Simulation summary

Compound & Space group & System & Functional & Result \\
\hline
monoclinic Mg$_2$CuGe & P2$_1$/m, #11 & - & r2SCAN & CIELAB lightness L* 80; a* coordinate in CIELAB color space -1; yellowness (b*) -1; C* (CIELAB color) 1 \\
monoclinic CdAl$_2$Se$_2$S$_2$ & C2, #5 & - & r2SCAN & Al–S nearest-neighbor distance 2.27 angstrom; Al–Se nearest-neighbor distance 2.39 angstrom; Cd–S nearest-neighbor distance 2.56 angstrom \\
triclinic PbHCl$_3$ & P-1, #2 & - & r²SCAN shifted to the HSE06 gap+SOC & direct absorption edge (α = 1 μm⁻¹) 4.10 eV; computed offset of the absorption onset above the band gap 0.06 eV; direct absorption edge (α = 10 μm⁻¹) 4.44 eV; direct absorption coefficient at 589 nm 0.00 per μm; ideal solar cell efficiency η (thickness L = 0.5 μm, direct absorption) 0.0 % \\
tetragonal Ni$_{11}$Ge$_2$Te$_4$ & P4mm, #99 & - & r²SCAN+rVV10 & net spin magnetisation including spin-orbit coupling 0.22 μB per formula unit \\
La4Os6O19 & I23 & - & r2SCAN & net spin magnetisation including spin-orbit coupling 1.90 μB per formula unit \\
monoclinic C$_7$H$_8$BrNO$_2$ & P2$_1$/c, #14 & - & r²SCAN+rVV10 & formation energy from the elements -0.36 eV per atom \\
cubic Zr$_4$Ir$_2$N & Fd-3m, #227 & 193Ir Mössbauer resonance & r2SCAN & δ(Ir) relative to metallic Ir 1.76 mm/s \\
VPt12Sn3 & P4/mmm & - & r2SCAN & principal component of the electric field gradient at the vanadium site -3.34 ×10²¹ V/m²; EFG asymmetry parameter η at the V site 0.00; V NQCC (absolute value) 4.20 MHz; position of the highest-frequency peak in the vanadium NQR spectrum 0.900 MHz \\